Calculated properties

According to PBEsol, a (101) film of NbIr (about 9 Å thick, with Ta for the outermost Nb) has a calculated E_g of 0.00 eV.

According to LDA, CrPO5 in P4/n (remark: doubtful: it includes the strain energy of another functional's geometry) has a formation enthalpy of -2.25 eV/atom.

According to PBEsol, Zr5NiPt2 in P-4m2 (remark: doubtful: the cell and its end members may not have kept one structure) has a ΔE_mix vs. P-4m2 Zr5Pt3 and P-4m2 Zr5Ni3 of -14.75 meV/atom.

At the PET-OMat-S (machine-learned potential) level, silicon-site gallium in SrZnSi in P63/mmc (1 out of 8) shows a substitution energy of 0.44 eV.

According to LDA, aluminum-site tin in CuAlSSe in Cc (1 out of 10) (remark: doubtful: the moment doesn't fit the electron count, so bands are partly filled on this k-mesh) has a total magnetic moment per cell of 0.853 Bohr magnetons and a maximum site-projected spin moment of 0.105 Bohr magnetons.

According to PBEsol, Zr substituting for Nb (site 1 of 3) in TiNb7 in I4/mmm (1 in 28) has a substitution energy of 0.36 eV.

According to r²SCAN+D3(BJ), platinum-site gallium (site 1 of 2) in TiPt4Se10 in P-3m1 (1 out of 12) has a substitution energy of -0.22 eV.

At the HSE06 level, a (110) slab of Y3Cu in P4/mmm (9.8 Å thick film) shows a DOS within ~0.2 eV of E_F of 1.181 states/eV per atom.